[r²SCAN] Sc2Fe3Rh (P63/mmc): saturation magnetisation μ_0M_s = 0.82 T, degree of spin polarisation at the Fermi energy = -13 %